r²SCAN+rVV10 run on amorphous SiO2 surface with 4.1 OH groups per nm², band of the bend of OH bonded to Si (mixed with the Si-O stretch of OH bonded to Si; 2 modes per cell) at the reacting site after the step O-H* + O-HfI3* → (O)2HfI2* + HI (earlier: HfI4 binds at O-H and loses I as HI), 1.5 nm² cell (remark: such values missed their lab check in r2SCAN+rVV10; one small patch, and a learned potential made the glass; the product may have lower forms; less sure, as it couples to atoms that were held) finished: harmonic wave number of the lowest-energy mode in the band = 866 cm-1, highest harmonic normal-mode frequency within the band = 894 cm-1, harmonic vibrational frequency for an electric field normal to the surface = 866 cm-1, harmonic frequency ω as probed by a surface-parallel IR field = 887 cm-1
r2SCAN run on AlN (P63mc), iron on the aluminum site at the undissociated basal-plane screw dislocation, Burgers vector 1/3⟨11-20⟩, line along ⟨11-20⟩, core structure: shuffle set, in the middle of a six-membered ring, one defect per 12.4 Å of line finished: nearest-neighbour distance of Fe in the bulk, charge state 0 = 1.96 Å, q_Löwdin(Fe), bulk, defect charge 0 = 1.58 e, Hirshfeld μ(Fe), bulk site, charge state 0 = 3.89 μ_B, bulk defect relaxation volume (q = 0) = 2.6 Å^3
HSE06 run on monoclinic HfO2 (P21/c), Ba on Hf's site next to Ta on Hf's site, in its lowest form at each charge (remark: the supercell may bias an open shell's anisotropy; not checked against measurements) finished: change in defect formation energy at -1.5% volumetric strain under hydrostatic deformation, charge state -2, Fermi level at the VBM = 340 meV, change in defect formation energy at +1.5% volumetric strain under hydrostatic deformation, charge state -2, Fermi level at the VBM = -339 meV, change in defect formation energy at -2% biaxial strain in the (001) plane for charge state -2, with the Fermi level at the VBM = 861 meV, change in defect formation energy at +2% biaxial strain in the (001) plane for charge state -2, with the Fermi level at the VBM = -780 meV, change in defect formation energy at -1% strain under uniaxial stress along [100], charge state -2, Fermi level at the VBM = 183 meV, change in defect formation energy at +1% strain under uniaxial stress along [100], charge state -2, Fermi level at the VBM = -194 meV
r²SCAN on HSE06 geometries run on Si, substitutional As impurity neighboring a substitutional Se impurity (As_{Si}–Se_{Si}), charge 0, spin 1/2, about C3v symmetry, nucleus: Si with 4 Si at 2.34 to 2.36 Å, 5.8 Å from the atom with the most spin, mean of 3 alike (remark: probably depends on the cell's size; the isotropic part lacks core polarization) finished: isotropic hyperfine constant a(²⁹Si) = -17.6 MHz, b(²⁹Si) (A∥ = a + 2b) = -0.45 MHz
PBEsol run on 4H-SiC(0001) with each surface Si atom singly terminated by hydrogen, band of the rock of CH3 bonded to Si (mixed with the antisymmetric Si-C stretch of CH3 bonded to Si; the 2nd highest in wavenumber of 3 such; 2 modes per cell) at the reacting site after the step Si-H* + SiMe3(NMe2) → Si-SiMe3* + HNMe2, 1.0 nm² cell (remark: the product may have lower forms) finished: harmonic vibrational frequency (intensity-weighted average) = 731 cm-1
r2SCAN run on one Ag atom inserted into a silicon-rich a-SiN:H network containing 13% hydrogen, charge 0, mean over cells (remark: the glass is a bond-switching model; the guest binds to a flaw of the glass in some cells) finished: net spin moment at the initial site of the migration path = 1 μ_B, d_min(Ag–X), X = any atom, migration initial state = 2.08 Å, glass strain energy at the initial minimum of the migration path = 2.42 eV
harmonic transition-state theory on optB88-vdW//rev-vdW-DF2 run on reaction Al(CH3CH(CH2)CH3)I* → AlI* + CH3CH(CH2)CH3* on Al/Cu-terminated η2-CuAl(001) (axes b < c < a) (remark: the same calculation in rev-vdW-DF2 missed its lab check on barriers) finished: log10 k_f(200 °C) in s⁻¹ = 6.2, log10 k_f(300 °C) in s⁻¹ = 7.3, log10 k_f(400 °C) in s⁻¹ = 8.0, log10 of the reverse rate constant in s⁻¹ at 300 °C, per site at unit coverages = 5.7
LDA on r²SCAN+rVV10 geometries run on ferroelectric orthorhombic (Pca2_1) Hf0.5Zr0.5O2(111) sandwiched between short-circuited Rh(111) electrodes, 6 cation planes thick, ordered alloy, fcc Rh strained to fit the film, abrupt single-domain model, polarization counted from cubic fluorite, with 1/2 O removed for each outermost cation at its top interface, polarized away from the top interface (remark: not checked against measurements) finished: n-type Schottky barrier shift at the top interface with respect to the stoichiometric case = -0.26 eV
LAK on r²SCAN geometries run on non-crystalline Ga-Zn oxide of metal composition Ga:Zn = 1:1, Ga atom (neighbours O at 1.80, 1.80, 1.87 and 1.88 Å; nearest metal Zn at 2.73 Å; 3.31 Å from the defect) at interstitial H (charge +1; as a hydroxyl; nearest metals Zn at 2.4 Å, Zn at 2.4 Å, Zn at 2.6 Å, Ga at 2.7 Å and Zn at 2.7 Å) (remark: such values missed their lab check; a learned potential made the glass; includes a lasting rearrangement of the glass) finished: C_Q(⁷¹Ga) = -20.4 MHz, quadrupole asymmetry parameter η = 0.22
harmonic transition-state theory on r²SCAN+rVV10//rev-vdW-DF2 run on reaction C6H6* → cyclo[CCHCHCHCHCH]* + H* on Si-terminated Mo3Si(110) precovered with 17.7 Si per nm², 1.35 nm² cell (remark: the same calculation in rev-vdW-DF2 missed its lab check on clean surfaces' barriers; the surface itself rearranges; the layer rearranges into a lower form than its reference; the search may have missed a lower arrangement of the layer) finished: log10 of the reverse rate constant in s⁻¹ at 300 °C, per site at unit coverages = 1.4
HSE06 on r²SCAN geometries run on Mo_i in amorphous Ta3N5, Fermi level at mid-gap (remark: not checked against measurements; a learned potential made the glass) finished: stable charge state q = 6 e
r²SCAN molecular dynamics run on β-Si3N4 (10-10) slab, initially bare and then modified by exchanging 2 N for 3 O (6.0 per nm²), recoil ejection of SiO from the surface, kick along the outward normal to the group SiO as a whole with ligands that it shared with its neighbours, which has 3 Si-O and 1 O-Si bonds to the surface and whose Si lies 2.42 Å below the highest atom, 1.32 nm² cell at 0 K, one trajectory after a recoil of 29.02 eV finished: magnetic moment summed over the atomic spheres of the SiO at 47.76 fs = 0.40 μ_B, magnetic moment summed over the atomic spheres of the SiO at 63.71 fs = 0.46 μ_B, magnetic moment summed over the atomic spheres of the SiO at 87.63 fs = 0.15 μ_B, magnetic moment summed over the atomic spheres of the SiO at 124.79 fs = 0.00 μ_B